DFT results

At the r2SCAN+rVV10 level, NH₃ adsorbate on a hydroxylated monoclinic HfO₂(-111) surface with terminal and bridging OH coverages of 2.3 and 2.3 per nm², respectively (coverage 0.76 per nm², intact) shows a length of the shortest adsorbate-to-surface N-Hf bond of 2.35 angstrom, a shortest H···O hydrogen-bond distance (adsorbate N-H donor) of 1.91 angstrom and a largest N-H bond length change, adsorbed minus free molecule of 0.017 angstrom.